DFT results

Q: What does DFT-PBE give for Ga2LuAlO6 in R3?
A: The lowest optical phonon frequency at Γ (imaginary shown as negative) is 132.7 cm⁻¹, the average ε∞ is 4.197, the directionally averaged long-wavelength refractive index is 2.049 and the birefringence (ne − no) is -0.065.